## monoclinic gallia, substitutional mercury impurity at the gallium site, Ga site, CN = 6 (O), d_avg = 2.00 Å, M = 1 μB (q = 0), 0 μB (q = -1)
r²SCAN + one-dimensional multiphonon theory with HSE06 coupling results
remark: the host also self-traps holes; from an extrapolated curve; other routes probably dominate; near or past the s-wave limit, so it only shows fast capture; such values missed their lab check badly, and real capture can be far faster
direct MPE hole capture cross section at 300 K (initial charge -1): 3.9e-14 cm²